DFT results

Task: estimate the r2SCAN+D3(BJ) result for a C(N) center in Sr3IrN3 (P63/m, no. 176) (1 in 12).
Answer: substitution energy 1.49 eV

Q: What does DFT (PBEsol) give for CuAg3In4Te8 (Cm, no. 8)?
A: The volume is 32.3 Å³ per atom.

Task: estimate the r2SCAN+rVV10 result for Pd5PtAl2 (I4/mmm) (remark: doubtful: it includes the strain energy of another functional's geometry).
Answer: formation energy -0.63 eV per atom

Task: estimate the SevenNet-0+D3(BJ) (machine-learned potential) result for a H(O) center (site 2 of 4) in Ba4Ti3O10 (Fmm2, no. 42) (1 in 20).
Answer: substitution energy 3.87 eV

Q: What does DFT (PBEsol) give for Na2CaBr4 (C2/m, no. 12)?
A: The volume is 29.8 Å³ per atom.

Task: estimate the r2SCAN+SOC result for Sr6RhGa2 (P-62m, no. 189) (remark: doubtful: it includes the strain energy of another functional's geometry).
Answer: formation energy -0.27 eV per atom

Q: What does r2SCAN+rVV10 give for VSiSb(100) surface (P4/nmm, no. 129) (7.0 Å film)?
A: The work function is 4.39 eV.

Task: estimate the r2SCAN meta-GGA result for a (110) film of MgTiZn2 (about 9 Å thick).
Answer: density of states within about 0.2 eV of the Fermi level 0.696 states/eV per atom

Task: estimate the HSE06 hybrid DFT result for a neutral O vacancy (site 2 of 2) in LiFeTi2O6 (R3) (40-atom cell) (remark: not the ground state; doubtful).
Answer: calculated widest gap near the Fermi level 0.854 eV

Task: estimate the r2SCAN+D3(BJ) result for a sheet of GaSF (Pnnm, no. 58) (2 layers).
Answer: electron affinity 4.66 eV

Task: estimate the r2SCAN+SOC result for Sr substituting for La in CaLaPdCu (F-43m) (1 in 8) (remark: doubtful).
Answer: substitution energy 0.52 eV

Task: estimate the DFT-LDA result for RbCaF3 (P4/mbm).
Answer: bulk modulus 64 GPa
When RbCaF3 (cubic perovskite, Pm-3m) is measured, the bulk modulus is 50.33 GPa (298 K, adiabatic, from single-crystal elastic constants, ultrasonic pulse).